First-principles data

Compound; Symmetry; System; Functional; Lowest photon energy hν with α ≥ 10 μm⁻¹ [eV]; Optical reflectance for 589 nm light [%]; Real part of the complex refractive index at 589 nm; Im(ñ) at 589 nm; Real part of the complex refractive index at 193 nm; Im(ñ) at 193 nm
triclinic WSBr4; P-1; lattice fixed to that of WSCl4; HSE06+D3(BJ); 2.140; 33.50; 3.714; 0.341; 1.731; 1.001